TiN(001)/m-HfO2(010)/TiN(001) stack with 7.5 excess O nm⁻² and an interstitial H, in m-HfO2, 6.6 Å from the electrode surface plane at interface 1, areal density 9.4×10¹³ cm⁻² / HSE06 (remark: one site in one model; only one void was searched; not checked against measurements) / E_form (E_F = electrode Fermi level, μ referenced to molecular H2) 0.88 eV